First-principles data

harmonic transition-state theory on r2SCAN+rVV10//rev-vdW-DF2 gives the reaction Mo(CH2CHCH2)Cp(CO)2* → MoCp(CO)2* + CH2CHCH2* on Mo(110) precovered with 11.4 O per nm² (1.75 nm² cell) (remark: the same calculation in rev-vdW-DF2 missed its lab check on clean surfaces' barriers; the layer has a lower arrangement that the search missed; the layer rearranges into a higher form than its reference, and a lower one may exist; may be too fast, as any rise to the separated fragments isn't counted) a log10 of the probability of reaction per impinging gas molecule at 300 °C, provided the layer does not block it of 0.0.

DD-PBE0 on HSE06 geometries gives a Ba dopant on a Hf site neighboring a Nb dopant on a Hf site in m-HfO$_{2}$ (charge -2, spin 1/2, about C1 symmetry, nucleus: Nb with 7 O at 1.92 to 2.38 Å, part of the defect and with the most spin) an atomic spin population (Voronoi partitioning) of 0.749 electrons.

PBEsol ΔSCF on r2SCAN+rVV10 geometries gives a C atom (bonded to 3 H and C; one of 2 alike) of intact adsorbed AlMe2(OiPr) on bare Cu(111) slab (coverage 0.67 per nm²) (remark: its lab check passed, but had no case like this) a C 1s BE (vs. E$_{F}$, one-point calibration to experiment) of 284.27 eV.

RPBE on rescaled rev-vdW-DF2 geometries gives H in place of one Si atom 0.6 Å below the Ni-terminated δ-Ni2Si(100) surface (axes b < a < c, H sits at the side of the vacancy, whose formation is included) (remark: the same calculation in rev-vdW-DF2 missed its lab check on pure metals; the clean slab may be magnetic) a substitutional energy of H in place of Si (H from ½ H$_{2}$ gas, Si to bulk Si) of 2.15 eV.